DFT results

LaRh₆As₄ [P6̄m2, no. 187] by DFT-r2SCAN -> L* value 78, redness (a*) -4, CIELAB b* (+ yellow, − blue) 3, CIELAB chroma 5